First-principles data

At the r2SCAN0 level, a substitutional Se impurity at the vanadium site (Se_V) in CaV2O6 (calcium metavanadate) in C2/m (1 in every 6 substituted) (remark: doubtful) shows a computed widest gap near the Fermi level of 2.498 eV.
According to hybrid DFT (HSE06), Au substituting for Zn in zinc-blende ZnS in F-43m (6.25% Au) has a computed widest gap near the Fermi level of 2.796 eV and a computed gap between filled and empty levels of 0.000 eV. Measurements on undoped ZnS (zincblende, F-43m) find a band gap of 3.7 eV (300 K).
According to DFT-PBEsol, Zr6MoAg in C2/m (remark: doubtful: it relaxed to a cell whose proportions differ from the given one's by over 8%) has a bulk modulus of 115 GPa.
According to DFT (LDA), a substitutional W impurity at the Ir site (W_Ir) in L12 Ir3Ti (4.17% W-doped) has a density of states within about 0.4 eV of the Fermi level of 0.727 states/eV per atom.
At the SCAN+rVV10 level, Al2B4SbPAs4 in Cm shows a hole mass (harmonic mean over directions) of 0.252 m_e.
According to HSE12s+SOC, the (001) surface of ScPtAl in Pnma (7.5 Å film) (remark: doubtful: it includes the strain energy of another functional's geometry) has a surface energy of 1.77 J/m2.
According to DFT (r2SCAN), a neutral Cd vacancy defect (Vac_Cd) (site 1 of 2) in Cd2SeTe5Zn4 in P3m1 (36-atom simulation cell) (remark: doubtful: the moment doesn't fit the electron count, so bands are partly filled on this k-mesh) has a net spin moment of the cell of 0.627 μB and a largest spin moment on one atom of 0.087 μB.
According to DFT-PBEsol, AuBa2 in Fd-3m has a bulk modulus of 13 GPa.
At the AM05 level, Y16Sc3Al5O36 in P1 (remark: doubtful: it includes the strain energy of another functional's geometry) shows an energy of mixing from Y4Al2O9 and Y4Sc2O9 in the P21/c structure of 13.94 meV/atom.
At the rev-vdW-DF2 level, a nanosheet of At2Pb in R-3m (2-layer-thick film) shows an ionization energy of 5.93 eV.
According to DFT-PBEsol, CdMgTe4Zn2(11-20) in R3m (d_slab = 6.6 Å) has an electron affinity of 3.67 eV.
According to DFT-PBEsol, a substitutional N impurity at the O site (N_O) in LiNaO4Se in I-4 (25% N-doped) has a computed gap between filled and empty levels of 0.644 eV.